amorphous InGaZnO4 (cooled at 3 K/ps), O atom (bonded to 3 In and 1 Zn at 1.95 to 2.45 Å), defect-free, quenched sample 2 / r2SCAN with semicore states (remark: such values missed their lab check; a learned potential made the glass) / ¹⁷O quadrupole coupling C_Q (eQV_zz/h): -2.73 MHz